At the r²SCAN level, Cd2SeO6H2 [#15] shows an electron effective mass of 0.38 mₑ.
At the r²SCAN level, TlNaRb2F6 [#225] shows an electron effective mass of 0.79 mₑ.
At the r²SCAN+rVV10 level, RhI2Cl [#12] shows an electron effective mass of 1.20 mₑ.
At the r²SCAN+rVV10 level, CuBa2TeS5 [#36] shows an electron effective mass of 1.50 mₑ.
At the r²SCAN+U level, CaMo2O10P2 [#15] shows an electron effective mass of 1.50 mₑ.
At the r²SCAN+U level, MoSc2MgO6 [#1] shows an electron effective mass of 6.60 mₑ.
According to r²SCAN+U, MoGdO4 [#141] has an electron effective mass of 3.10 mₑ.
According to r²SCAN+U, MnTlLi2Cl8 [#2] has an electron effective mass of 1.50 mₑ.
At the r²SCAN+U level, MgTiW(PO4)3 [Cc] shows an electron effective mass of 9.10 mₑ.
According to r²SCAN+U+rVV10, NH4VBr3 [#173] has an electron effective mass of 6.00 mₑ.
At the r²SCAN level, wurtzite-derived Mg2SbN3 shows an electron effective mass of 0.25 mₑ.
At the r²SCAN level, Eu2MgH6 [P-3m1] shows an electron effective mass of 0.54 mₑ.
At the r²SCAN+rVV10 level, OsHgCl6 [#15] shows an electron effective mass of 22.00 mₑ.
According to r²SCAN+rVV10, C4H6CdO6 [#2] has an electron effective mass of 5.50 mₑ.
According to r²SCAN, ordered Cs0.875Na0.125Si [#205] has an electron effective mass of 0.77 mₑ.
According to r²SCAN+rVV10, Sn2KRb2Cl7 [#12] has an electron effective mass of 0.73 mₑ.